According to DFT-r2SCAN, Sc6Ta3C6S2Br (P-3m1) has an elongation of the equilibrium shape of 1.
At the PET-MAD level, ZrSn2(311) (Fddd) shows an adsorption energy of whole H2 by a learned potential, which relaxed the structures of -0.41 eV.
At the DFT-r2SCAN level, La2GaAlO6 (R-3) shows an electronic permittivity by r2SCAN of 4.48.
According to DFT-r2SCAN, LiLaPd6B(331) (F-43m) has a surface energy of 1.41 J/m².